Sr2H3NO6 (P-62m, #189), Si incorporated on the N sublattice, 25% Si
functional: r²SCAN+D3(BJ)
net spin moment of the cell: 1 μB
largest spin moment on one atom: 0.084 μB

AgAlS2 (P3m1, #156), Ta incorporated on the Ag sublattice, 1 in 9
functional: DFT-PBEsol
remark: doubtful: the moment doesn't fit the electron count, so bands are partly filled on this k-mesh
net spin moment of the cell: 1.848 μB
largest spin moment on one atom: 0.644 μB

YTl2GaI6 (R3), neutral H interstitial, 30-atom cell
functional: vdW-DF-cx
net spin moment of the cell: 1 μB
largest spin moment on one atom: 0.391 μB

Bi2Si3O9 (P63/m, #176), Hg incorporated on the Bi sublattice, 1 in 4
functional: DFT-r2SCAN
net spin moment of the cell: 0.998 μB
largest spin moment on one atom: 0.147 μB

Mn2Cl2BrI (Cm, #8), Ag incorporated on the Mn sublattice (next to 3 Br and 3 Cl), 1 in 8
functional: DFT (LDA)
remark: doubtful: the moment doesn't fit the electron count, so bands are partly filled on this k-mesh
net spin moment of the cell: 4.72 μB
largest spin moment on one atom: 4.258 μB

Ta4Co5Sb5 (I-4, #82), neutral Ta vacancy defect, 28-atom cell
functional: DFT (LDA)
net spin moment of the cell: 1.006 μB
largest spin moment on one atom: 0.410 μB

Ga4Al3N7 (Cm, #8), Mn incorporated on the Al sublattice (site 2 of 3), 16.7% Mn
functional: TM
net spin moment of the cell: 0.000 μB
largest spin moment on one atom: 0.020 μB

In3Al5N8 (Cm), Mg substituting for Al (site 4 of 5), 1 in 10
functional: DFT-r2SCAN
remark: doubtful
net spin moment of the cell: 0.234 μB
largest spin moment on one atom: 0.104 μB